Q: What does DD-PBE0 on HSE06 geometries give for N on C's site next to Si on C's site in C (space group Fd-3m) (charge 0, spin 1/2, about Cs symmetry, nucleus: C with 4 C at 1.48 to 1.55 Å, 1.48 Å from the atom with the most spin, mean of 2 alike)?
A: The isotropic HFCC for ¹³C is -24.2 MHz, the ¹³C anisotropic hyperfine parameter b (A∥ = a + 2b) is 1.06 MHz and the ∫(ρ↑ − ρ↓) dV over the atom's Voronoi cell is -0.001 electrons.

Task: estimate the HSE06-D3(BJ)//r²SCAN+rVV10 result for the etch step *In + *OH + HCl(g) → *In-Cl + H2O(g) (HCl turning OH into H2O, with its Cl going to In; once the site has reacted with 1 HCl) on bare a-InGaZnO4 slab (simulation cell with a 1.16 nm² cross-section parallel to the surface) (remark: not checked against measurements; a higher saddle may lie on the way; one patch of a glass that a learned potential made; other bonds change too; the path doesn't form the gaseous product; the reference surface relaxed to a lower form).
Answer: overall barrier including desorption (largest rise from any state to a later one) 1.20 eV

Task: estimate the r²SCAN+rVV10 result for SrO-ended tetragonal SrTiO3(001) after HCl adsorption at 5.0 per nm² on the bare surface (simulation cell with a 1.21 nm² cross-section parallel to the surface) (remark: a rebuilt layer, which a real surface needn't reach; from a provisional projection).
Answer: ⟨ICOHP⟩ of H–O bonds, added H bound to 1 O -9.47 eV and mean ICOBI per H–O bond, added H with 1 O neighbours 0.76

Task: estimate the HSE06-D3(BJ)//r²SCAN+rVV10 result for the etch step (*O)3Si(OH) + H2O(g) → (*O)2Si(OH)2 + *OH (H2O breaking the Si-O back bond, with a neighbouring group of the surface as the proton's relay) on non-crystalline SiO2 with free OH at an areal density of 1.4 nm⁻² (initial d(Si-O) = 1.62, 1.63, 1.65, 1.66 Å at the reacting Si, 1.63 Å bond broken, cell area 1.45 nm²) (remark: one patch of a glass that a learned potential made; one site of one small amorphous model; other bonds change too; the surface is metastable, as it has a lower form).
Answer: computed thin-slab energy gap with the products still on the surface, taking surface states into account 7.03 eV

Task: estimate the rev-vdW-DF2 result for SnO (space group P4/nmm) (litharge structure, in tension along [001], other stresses relaxed).
Answer: true axial stress σt under 1% tensile strain 0.28 GPa, true axial stress σt under 2.5% tensile strain 0.64 GPa, true axial stress σt under 5% tensile strain 1.08 GPa, true axial stress σt under 7.5% tensile strain 1.36 GPa, true axial stress σt under 8.1% tensile strain 1.43 GPa and true axial stress σt under 8.8% tensile strain 1.48 GPa

Task: estimate the harmonic transition-state theory on rev-vdW-DF2 result for the reaction Al(N(CH3)2)2(Cp)* → Al(N(CH3)2)(Cp)* + N(CH3)2* on Al/Cu-terminated η2-CuAl(001) (axes b < c < a) (remark: this method missed its lab check on barriers; an adsorbate's ring lies on the surface, and has nearly left its metal).
Answer: log10 of the forward rate coefficient in s⁻¹ at 200 °C 6.7, log10 of the forward rate coefficient in s⁻¹ at 300 °C 8.3 and log10 of the forward rate coefficient in s⁻¹ at 400 °C 9.3

Task: estimate the ωB97M-V/C-PCM//B3LYP-D4 result for the aqueous cleavage of the Si-H bond of SiH(GeH3)2-H (a cluster model of SiGe) by F⁻ with NH4⁺ (3 further explicit waters, etchant at 1 mol/L, its parts already together, associative path) (remark: this method missed its lab check; the change with temperature is unreliable).
Answer: decadic logarithm of the Eyring–Polanyi rate per bond in s⁻¹ at 80 °C with the pre-formed etchant complex at 1 mol dm⁻³ -3.1

Task: estimate the ωB97M-V//r²SCAN+rVV10 result for the reaction Mg(C5H5)2(g) → MgC5H5* + C5H5* (dissociative adsorption; MgC5H5 goes to the N atom and C5H5 to the Ga atom) at two top atoms that face each other across a trough (bare Ga and bare N) on clean GaN(10-10) surface (cell cross-section 1.32 nm² parallel to the surface) (remark: r2SCAN+rVV10 missed its lab check on barriers; a higher saddle may lie on the way; a lower path may exist; crowded by its periodic images; the saddle covers only a later part of the step).
Answer: reaction barrier referenced to the starting point of the path 0.36 eV and transition state energy with respect to the isolated reactants -2.40 eV

Q: What does PBEsol on HSE06 geometries give for Rh on Zr's site in monoclinic ZrO2 (space group P21/c) (charge -2, spin 1/2, about C1 symmetry, nucleus: O with 3 Zr at 2.08 to 2.16 Å, 2.56 Å from the atom with the most spin) (remark: this charge is never the stable one)?
A: The ¹⁷O hyperfine coupling (Axx + Ayy + Azz)/3 is -36.3 MHz, the A_dip(¹⁷O) (A∥ = A_iso + 2A_dip) is -4.81 MHz, the e²qQ/h for ¹⁷O is -0.55 MHz and the ∫(ρ↑ − ρ↓) dV over the atom's Voronoi cell is 0.042 electrons.

Q: What does DD-PBE0 on HSE06 geometries give for P on Si's site next to Y on Hf's site in HfSiO4 (space group I41/amd) (charge -1, spin 1/2, about C1 symmetry, nucleus: Y with 8 O at 2.22 to 2.41 Å, part of the defect, 3.79 Å from the atom with the most spin) (remark: this charge is never the stable one; the isotropic part lacks core polarization)?
A: The ⁸⁹Y Fermi contact coupling a_iso is -1.00 MHz and the anisotropic ⁸⁹Y hyperfine parameter b (A∥ = a + 2b) is -0.10 MHz.

Task: estimate the r²SCAN+rVV10//rev-vdW-DF2 result for the reaction TiCpCl3* → TiCpCl2* + Cl* on Si-terminated C54-TiSi2(111) precovered with 5.1 I per nm² (1.36 nm² of surface per periodic cell) (remark: the same calculation in rev-vdW-DF2 missed its lab check on clean surfaces' barriers).
Answer: activation barrier relative to the adsorbed reactant 0.56 eV

Task: estimate the RPBE//r²SCAN+rVV10 result for the reaction Hf(OCH3)* + F* + CH3OH(g) → Hf(OCH3)2* + HF(g) at a top Hf atom (originally bonded to 6 F) on HfF4(-111) slab (simulation cell with a 1.78 nm² cross-section parallel to the surface) (remark: not checked against measurements; a state may be metastable).
Answer: energy change on ligand uptake 0.64 eV